First-principles data

crystal  space group  system  functional  density of states within about 0.2 eV of the Fermi level [states/eV per atom]  energy relative to the unstrained cell [meV/atom]  mean in-plane stress, positive in tension [GPa]
S3 W2  #11  (001) plane strained biaxially by +0.5%  GFN1-xTB (tight binding)  0.260  0.398  0.886